TaCo$_{3}$Li$_{2}$O$_{8}$ in #166, -1% uniaxial strain along [0001] | PET-MAD-S 1.6 (machine-learned potential) | E(ε) − E(0) 0.630 meV/atom | uniaxial stress (tension positive) -2.160 GPa
ZrPbO$_{3}$ in #99, -2.25% biaxial strain in the (001) plane | PET-MAD-S 1.6 (machine-learned potential) | E(ε) − E(0) 10.41 meV/atom | average in-plane stress (σ$_{xx}$ + σ$_{yy}$)/2 (tensile > 0) -4.860 GPa
Al$_{3}$Ni in #166, +0.75% uniaxial strain along [0001] | EAM (force field) (remark: doubtful: it relaxed to a cell whose proportions differ from the given one's by over 8%) | E(ε) − E(0) 0.361 meV/atom | uniaxial stress (tension positive) 1.074 GPa
Co2PtNi2 in R-3m, -0.8% biaxial strain in the (0001) plane | EAM (force field) | E(ε) − E(0) 1.498 meV/atom | average in-plane stress (σ$_{xx}$ + σ$_{yy}$)/2 (tensile > 0) -2.635 GPa
AlGa$_{2}$AsSb$_{2}$ in #156, +1.5% biaxial strain in the (0001) plane, other dimensions held | GGA-PBEsol | E(ε) − E(0) 4.961 meV/atom | average in-plane stress (σ$_{xx}$ + σ$_{yy}$)/2 (tensile > 0) 1.911 GPa
ordered Hf$_{0.25}$Zr$_{0.75}$O$_{2}$ in #115, -1% uniaxial strain along [110] | PET-MAD-S 1.6 (machine-learned potential) | E(ε) − E(0) 1.478 meV/atom | uniaxial stress (tension positive) -4.239 GPa
ordered Si$_{0.5}$Sn$_{0.5}$ in #44, +2.4% biaxial strain in the (001) plane, other dimensions held | MACE-MPA-0+D3(BJ) (machine-learned potential) | E(ε) − E(0) 12.21 meV/atom | average in-plane stress (σ$_{xx}$ + σ$_{yy}$)/2 (tensile > 0) 2.820 GPa
In2Ga2SeTe3 in Fmm2, -0.75% biaxial strain in the (001) plane | GGA-PBE | E(ε) − E(0) 0.592 meV/atom | average in-plane stress (σ$_{xx}$ + σ$_{yy}$)/2 (tensile > 0) -0.382 GPa
ordered Ge$_{0.5}$Si$_{2.5}$N$_{4}$ in #6, -1.6% biaxial strain in the (010) plane | SevenNet-0+D3(BJ) (machine-learned potential) | E(ε) − E(0) 8.759 meV/atom | average in-plane stress (σ$_{xx}$ + σ$_{yy}$)/2 (tensile > 0) -8.297 GPa
Nb$_{2}$CN in #123, +1.5% shear strain between [110] and [001] | SevenNet-l3i5 (machine-learned potential) | E(ε) − E(0) 0.582 meV/atom | shear component of the stress tensor 1.107 GPa
W2MoSi6 in C222, +2% biaxial strain in the (001) plane | RPBE | E(ε) − E(0) 12.77 meV/atom | average in-plane stress (σ$_{xx}$ + σ$_{yy}$)/2 (tensile > 0) 7.202 GPa
GeScSb$_{3}$S$_{7}$ in #156, -2% uniaxial strain along [0001] | HSE (remark: doubtful: it includes the strain energy of another functional's geometry) | E(ε) − E(0) 3.673 meV/atom
tiemannite (HgSe), +2.4% biaxial strain in the (111) plane | r²SCAN | E(ε) − E(0) 8.447 meV/atom | average in-plane stress (σ$_{xx}$ + σ$_{yy}$)/2 (tensile > 0) 1.905 GPa
Co$_{2}$Ge in #62, +2% biaxial strain in the (010) plane, other dimensions held | PET-OMat-S (machine-learned potential) | E(ε) − E(0) 11.15 meV/atom | average in-plane stress (σ$_{xx}$ + σ$_{yy}$)/2 (tensile > 0) 7.349 GPa
B$_{5}$N$_{2}$P$_{3}$ in #44, +3% biaxial strain in the (010) plane | GFN1-xTB (tight binding) | E(ε) − E(0) 25.68 meV/atom | average in-plane stress (σ$_{xx}$ + σ$_{yy}$)/2 (tensile > 0) 13.78 GPa
PbSrSiGeO$_{6}$ in #47, +3% biaxial strain in the (001) plane | PBE+D3(BJ) | E(ε) − E(0) 23.78 meV/atom | average in-plane stress (σ$_{xx}$ + σ$_{yy}$)/2 (tensile > 0) 10.95 GPa
Sn$_{3}$HfS$_{8}$, free-standing 2D crystal, -1% biaxial strain in its plane | GGA-PBE | E(ε) − E(0) 2.178 meV/atom | avg. in-plane σ$_{2D}$ (tension > 0) -0.871 N/m
ordered WSe$_{1.5}$S$_{0.5}$, free-standing 2D crystal, +1% biaxial strain in its plane | SevenNet-0 (machine-learned potential) | E(ε) − E(0) 2.651 meV/atom | avg. in-plane σ$_{2D}$ (tension > 0) 1.334 N/m
ordered Ge$_{0.75}$Si$_{0.25}$ in #164, +2% biaxial strain in the (11-20) plane, other dimensions held | GFN1-xTB (tight binding) | E(ε) − E(0) 9.248 meV/atom | average in-plane stress (σ$_{xx}$ + σ$_{yy}$)/2 (tensile > 0) 2.969 GPa
ordered GaTe$_{0.5}$Se$_{0.5}$, free-standing 2D crystal, +1.5% uniaxial strain along a shortest lattice vector | PET-OMat-S+D3(BJ) (machine-learned potential) | E(ε) − E(0) 1.381 meV/atom | uniaxial membrane stress (negative in compression) 0.886 N/m
CuCo$_{2}$ in #164, +1.5% biaxial strain in the (0001) plane | MEAM (force field) | E(ε) − E(0) 4.805 meV/atom | average in-plane stress (σ$_{xx}$ + σ$_{yy}$)/2 (tensile > 0) 4.342 GPa
ZrVP in Pnma, -1.5% biaxial strain in the (100) plane | SevenNet-l3i5 (machine-learned potential) | E(ε) − E(0) 5.771 meV/atom | average in-plane stress (σ$_{xx}$ + σ$_{yy}$)/2 (tensile > 0) -4.033 GPa
MoSSe in #187, -1.6% biaxial strain in the (0001) plane | MACE-MPA-0+D3(BJ) (machine-learned potential) | E(ε) − E(0) 8.946 meV/atom | average in-plane stress (σ$_{xx}$ + σ$_{yy}$)/2 (tensile > 0) -4.868 GPa
Ti$_{3}$GeO$_{8}$ in #6, +1% uniaxial strain along [010] | PET-OMAD-S (machine-learned potential) | E(ε) − E(0) 0.681 meV/atom | uniaxial stress (tension positive) 1.443 GPa
W$_{6}$Nb in #69, -3% uniaxial strain along [100], other dimensions held | GFN1-xTB (tight binding) | E(ε) − E(0) 20.04 meV/atom | uniaxial stress (tension positive) -13.43 GPa
FeMnTe$_{2}$ in #164, -0.5% biaxial strain in the (0001) plane | MACE-MPA-0 (machine-learned potential) | E(ε) − E(0) 0.291 meV/atom | average in-plane stress (σ$_{xx}$ + σ$_{yy}$)/2 (tensile > 0) -0.438 GPa
NbZrBa$_{2}$O$_{6}$ in #123, -2% uniaxial strain along [100] | MACE-MPA-0 (machine-learned potential) | E(ε) − E(0) 4.865 meV/atom | uniaxial stress (tension positive) -5.393 GPa
ScBi2FeO6 in R3, -1.2% uniaxial strain along [0001] | MACE-MPA-0 (machine-learned potential) | E(ε) − E(0) 0.807 meV/atom | uniaxial stress (tension positive) -1.544 GPa
SnHfO$_{4}$ in #65, +1% uniaxial strain along [001], other dimensions held | GGA-PBE | E(ε) − E(0) 1.452 meV/atom | uniaxial stress (tension positive) 4.043 GPa
ordered W$_{0.5}$Mo$_{0.5}$S$_{2}$ in #6, -1% biaxial strain in the (001) plane | PET-OMAD-S+D3(BJ) (machine-learned potential) | E(ε) − E(0) 3.258 meV/atom | average in-plane stress (σ$_{xx}$ + σ$_{yy}$)/2 (tensile > 0) -3.268 GPa
TiPbCl$_{3}$I$_{3}$, free-standing 2D crystal, +0.8% biaxial strain in its plane | PET-MAD-S 1.6 (machine-learned potential) | E(ε) − E(0) 0.310 meV/atom | avg. in-plane σ$_{2D}$ (tension > 0) 0.103 N/m
InGa3As4 in P-43m, -1.2% biaxial strain in the (001) plane | PBE+D3 (remark: doubtful: it includes the strain energy of another functional's geometry) | E(ε) − E(0) 5.459 meV/atom